First-principles data

Compound  Symmetry  Method  E_form [eV per atom]
C12H8FeN2  P21/m  r2SCAN+rVV10  0.1
RhSnS4  P2/m  r2SCAN+rVV10  -0.5
PbMgIn2I6  R3  r2SCAN+rVV10  -0.7
Mg2Pd3Sb  P-3m1  r2SCAN  -0.7
Cu5Sn  C2/m  r2SCAN  0.0
HfZr2As2  P4/mbm  r2SCAN  -1.1
C3H9AlCl2OSi  P21/c  r2SCAN+rVV10  -0.8
TiNb2Se4S2  R3m  r2SCAN+rVV10  -1.1
C10H15Cl2N3Zn  P-1  r2SCAN+rVV10  -0.2
Pd3AuTe8  C2/m  r2SCAN+rVV10  -0.3
KNpMoO6  P-31c  r2SCAN  -2.5
Hf2CuAg3  P4mm  r2SCAN  0.0